Simulation summary

Formula	Space group	Case	Method	Remark	Result
free-standing (100)-cut slab of Pbca TiO2 (brookite) containing 3 layers of metal atoms	-	indices in the a, b, c = 9.2, 5.4, 5.1 Å setting, adsorbate-free	LDA on r²SCAN+rVV10 geometries	not checked against measurements	E_surf (mean of both faces) 1.20 J/m2; magnitude of the vacuum-level step across the film 0.17 eV
CH3C(C)NH2 adsorbed on Rh(111)	-	-	RPBE//rev-vdW-DF2	the same calculation in rev-vdW-DF2 missed its lab check	energy of formation from CH4(g), NH3(g) and H2(g) 3.55 eV
the gas-phase reaction CuCp → Cu + Cp	-	-	a collision-limit estimate on ωB97M-V//PBE0-D3(BJ)	not checked against measurements	log10 k_∞ (s⁻¹), upper bound, 200 °C -8.4; log10 k_∞ (s⁻¹), upper bound, 300 °C -3.9; log10 k_∞ (s⁻¹), upper bound, 400 °C -0.8
NH2/NH-terminated β-Si3N4(0001) with 6.0 NH2 nm⁻² and 6.0 NH nm⁻²	-	Mo atom (in Cl3H3MoN2; bonded to N and 3 Cl, and to N of the surface) of the adsorbed product of the step N-MoCl4* + N2H4 → N-MoCl3(NHNH2)* + HCl (earlier: MoCl5 binds at N-H and loses Cl as HCl), adsorbed at a surface density of 0.67 × 10¹⁴ per cm²	r²SCAN ΔSCF on r²SCAN+rVV10 geometries	its lab check passed, but had no case like this; its calibration, in a metal, may not carry over; the product may have lower forms; about the mean of a spin-split line; functionals disagree widely; less sure for a transition metal in a compound	E_B(Mo 3d5/2) (adsorbate-free surface E_vac = 0, calibrated to one experimental line) 233.99 eV
free pair of neutral ruthenium and gold atoms	-	unrestricted formalism, lowest electronic state obtained	scalar-relativistic LDA	unlike r2SCAN's	excess of α over β electrons at an interatomic distance of 0.4 Å 3; excess of α over β electrons at an interatomic distance of 0.7 Å 1
gas-phase ligand-exchange reaction SiHCl3 + BH3 → SiH2Cl2 + BH2Cl	-	-	r²SCAN-D4//ωB97X-D3(BJ)	not checked against measurements	heat of reaction ΔH at 298 K -6.8 kJ/mol
the aqueous cleavage of the Ga-As bond of Ga(OH)2(H2O)-AsH2 (a cluster model of GaAs) by HBr	-	3 further explicit waters, etchant at 1 mol/L, its parts already together, a path on which the metal first binds the new group	B3LYP-D4/C-PCM	this method missed its lab check; the metal has fewer neighbors than in many solids, so may react far more easily than its film; the metal may hold too few waters; ωB97M-V's barriers on metals are below measured ones	G(top) − G(bottom) at 25 °C for the two points that set the ωB97M-V barrier 72.6 kJ/mol
the aqueous cleavage of the Si-O bond of Si(OH)3-OSiF3 (a cluster model of SiO2) by water (helped by H3PO4)	-	3 further explicit waters, etchant at 1 mol/L, associative path	PBE0-D3(BJ)/SMD//B3LYP-D4	this method missed its lab check; in ωB97M-V/SMD it lies below a neighboring minimum, so is no barrier from that side	G_rel of the 2nd TS (H transfer, 25 °C, reference: reactants at infinite separation) 51.3 kJ/mol
reaction Cu(dmap)2* → Cu(CH3N(CH3)CH2C(CH3)O)(dmap)* + H* on Cu(111)	-	dmap: 1-dimethylamino-2-propoxide	harmonic transition-state theory on optB88-vdW//rev-vdW-DF2	the same calculation in rev-vdW-DF2 missed its lab check on barriers	log10(k_f/s⁻¹) at 200 °C 5.8; log10(k_f/s⁻¹) at 300 °C 7.1; log10(k_f/s⁻¹) at 400 °C 8.1; log10 of the site-normalized backward rate constant in s⁻¹ at unit coverages, 300 °C 6.6; log10 of the reactive sticking probability at 300 °C 0.0
baddeleyite-type HfO2	-	Hf-site W, lowest-energy configuration for each charge state	hybrid DFT (HSE06)	the supercell may bias an open shell's anisotropy; not checked against measurements	P_min (q = +1, E_F at VBM), lowest principal value of the elastic dipole tensor P_ij (P > 0 for expansion) -10.1 eV; middle of the three eigenvalues of the elastic dipole P, charge state q = +1, Fermi level pinned at the VBM, P > 0 for expansion -5.1 eV; maximum principal elastic dipole, charge +1, E_F − E_VBM = 0 (positive for expansion) -3.0 eV
clean (111)-oriented platinum surface	-	one impact of a neutral 4 eV Xe atom, target at 0 K, bombarded at 45° to the normal, line of incidence 1.84 and 1.91 Å from two Pt atoms in the top surface plane, depth zero at the highest host atom, negative on the vacuum side	r²SCAN molecular dynamics	one trajectory, not a mean	projectile depth d(t = 1.3 fs) -4.32 Å; projectile depth d(t = 27.2 fs) -3.86 Å; projectile depth d(t = 53.7 fs) -3.40 Å; projectile depth d(t = 80.2 fs) -2.93 Å; projectile depth d(t = 107.4 fs) -2.49 Å; projectile depth d(t = 136.7 fs) -2.12 Å
one Pd atom on free-standing monolayer 1H-MoS2 with one Mo vacancy	-	at the transition state for passing through	r²SCAN+rVV10	-	atom-to-midplane distance of the sheet 0.42 Å; Bader charge of Pd 0.33 e; m_Hirshfeld(Pd) 0.00 μ_B; total magnetic moment 0 μ_B; minimum Pd–S distance 2.27 Å; minimum Pd–Mo distance 3.10 Å
orthorhombic Co2Si	-	-	RPBE//rev-vdW-DF2	not checked against measurements; a lower electronic state may exist	Gibbs free energy of formation at 200 °C (harmonic approximation) -0.392 eV/atom; Gibbs free energy of formation at 300 °C (harmonic approximation) -0.391 eV/atom; Gibbs free energy of formation at 400 °C (harmonic approximation) -0.390 eV/atom
gaseous CrOBr2	-	name: dibromooxochromium	CCSD(T)//ωB97X-D3(BJ)	not checked against measurements	E(neutral) − E(anion) at the anion's equilibrium geometry 3.33 eV
gas-phase ion-pair formation e⁻ + LaH(vinyl)2 → LaH(vinyl)⁺ + C2H3⁻ + e⁻	-	-	B2GP-PLYP-D3(BJ)//ωB97X-D3(BJ)	not checked against measurements	thermochemical threshold at 0 K 7.99 eV
H_i defect in amorphous In-Sn oxide, cation ratio In:Sn = 9:1	-	153-atom model no. 5	hybrid DFT (HSE06)	a learned potential made the glass; not checked against measurements; the RPA puts such levels lower in energy	(+1/-1) transition level below the conduction band minimum (most stable site for each charge state, hydride only for charge -1) -1.54 eV; +1/-1 transition level depth below the conduction band edge, from the global-minimum site of each charge state -1.23 eV
the gas-phase reaction Ti(OMe)4 + H2O → Ti(OH)(OMe)3 + MeOH	-	-	PBE0-D3(BJ)	not checked against measurements; the saddle lies below the separated products; the barrier from the reactants' complex may be much higher	ΔH‡ (298 K), one step, relative to separated reactants 6.3 kJ/mol; activation entropy at 298 K and 1 bar for a single step, relative to separated reactants -172 J/(mol K)
4H-SiC with a nitrided SiO2 dielectric on its polar faces	-	O atom (bonded to 2 Si at 1.63 to 1.64 Å with an angle of 155°; 2.6 Å from the defect's centre; 5.4 Å into the amorphous SiO2 from the interface at the Si face (0001) of 4H-SiC) at an O vacancy (charge 0; 4.6 Å into the amorphous SiO2 from the interface at the Si face (0001) of 4H-SiC) in a stack	hybrid DFT (HSE06)	one small model of the interface	IAO-derived net atomic charge q(O) in the ground state -0.91 e
HfZrO4	Pc	Si on Hf's site, polar orthorhombic phase, Hf and Zr in alternate (001) planes, charge -1, spin 1/2, about C1 symmetry, nucleus: O with 2 Zr at 2.06 to 2.14 Å and 1 Hf at 2.09 Å, 2.8 Å from the atom with the most spin	r²SCAN on HSE06 geometries	-	C_Q(¹⁷O) 1.36 MHz; local spin population from Voronoi analysis 0.040 electrons
the gas-phase dissociation ZnEt2(thf)⁺ → ZnEt(thf) + C2H5⁺	-	thf: tetrahydrofuran	ωB97M-V//ωB97X-D3(BJ)	not checked against measurements	D(0 K) 3.76 eV
a Ga dangling bond (backed by three N) near the interface of Al2O3 on Al0.25Ga0.75N(0001)	-	0.9 Å into the Al0.25Ga0.75N from interface 1, the Ga face, (0001), of Al0.25Ga0.75N against Al2O3, total charge +1, reaction: Ga-H + H on an anion → bare Ga + H2	hybrid DFT (HSE06)	one path at one site in one model; not checked against measurements	energy of the initial configuration referenced to the lone neutral dangling bond, a free H2 molecule and a hole at the Al0.25Ga0.75N VBM -2.59 eV; energy of the transition state measured from the separated neutral dangling bond, H2 gas molecule and hole at the top of the Al0.25Ga0.75N valence band -2.46 eV; energy of the final configuration relative to an isolated uncharged dangling bond, H2 in vacuum and a hole at the valence-band maximum of Al0.25Ga0.75N -2.69 eV
aluminum nitride AlN	P6_3mc	hexagonal wurtzite, shear plane (10-11), shear direction [-12-10], cell otherwise free to deform	DFT (r2SCAN)	this method missed its lab check	ideal shear strength (first maximum of the true stress) 23.2 GPa; theoretical shear strength normalised by the shear modulus 0.174
parallel-stacked bilayer MoS2 in AbA AbA registry	-	at 2 GPa vertical pressure, sites listed from the bottom up, capitals for anions	HSE06-D3(BJ) on r²SCAN+rVV10 geometries	not checked against measurements; sensitive to the layer spacing, which this method didn't relax	enthalpy relative to AbA BcB stacking 182.42 meV per unit cell
clean TiN(100)	-	C atom (bonded to H and 2 C) of intact adsorbed hexafluoroacetylacetone (enol), adsorbed at a surface density of 0.86 × 10¹⁴ per cm²	PBEsol ΔSCF on r²SCAN+rVV10 geometries	its lab check passed, but had no case like this; at best metastable, as a reacted form is lower	Fermi-referenced C 1s XPS binding energy calibrated to a single measured peak 284.85 eV